First-principles data

Q: What does LDA give for AuCuSb (F-43m)?
A: The volume is 19.5 Å³ per atom.

Task: estimate the GGA-PBEsol result for Na2LiAu3C6 (R32).
Answer: formation energy 0.37 eV per atom

Q: What does r²SCAN give for CaO₄ (C2/c)?
A: The mean distance from the Ca site to its 14 nearest neighbours is 2.687 Å.

Q: What does r²SCAN give for CsCl-type RhAl (-1.5% biaxial strain parallel to (001)) (remark: doubtful)?
A: The mean in-plane stress, positive in tension is -5.110 GPa.

Q: What does PBEsol+SOC give for Ta₇Co (I4/mmm)?
A: The net magnetic moment is 0.05 μB per atom.

Q: What does RPA@r²SCAN give for CuInSb (I4mm)?
A: The formation energy is 0.15 eV per atom.

Q: What does r²SCAN+rVV10 give for VPt₂S₆ (R-3) (nonmagnetic calculation)?
A: The density of states within about 0.4 eV of the Fermi level is 0.760 states/eV per atom and the energy relative to the ferromagnetic start is 423.9 meV per V atom.

Task: estimate the optB88-vdW result for NbSnPtTe₆ (R3) (+2% biaxial strain parallel to (0001)).
Answer: density of states within about 0.2 eV of the Fermi level 0.458 states/eV per atom